First-principles data

Tl at the Σ5 (310)[001] symmetric tilt grain boundary in fcc Au (substituting on the most compressed Au site, one solute atom per 0.54 nm²) was studied in r2SCAN (remark: this method missed its lab check), where its solute segregation energy, referenced to a substitutional site in bulk Au (negative values favour segregation) equals -0.07 eV.